Computed values

ZnO:Br (P63mc, [Br] = 2.6×10²¹ cm⁻³, 6.25% of O sites), periodic array of neutral dopants, at the undoped r2SCAN lattice, no spin-orbit coupling by TASK on r²SCAN geometries (remark: the same calculation in HSE06 missed its lab check) => optical effective mass of the electrons 0.570 m_e, unscreened plasma energy 2.53 eV
R3m-structured InGaZnO4 with 7.7×10²⁰ Ta atoms per cubic centimeter in place of 6.25% of its In atoms, crystal with Ga and Zn in separate layers, periodic array of neutral dopants, at the undoped r2SCAN lattice, no spin-orbit coupling by TASK on r²SCAN geometries (remark: the same calculation in HSE06 missed its lab check; the mass is rough, as the band is strongly mixed) => optical effective mass of the electrons 0.605 m_e, unscreened plasma energy 1.87 eV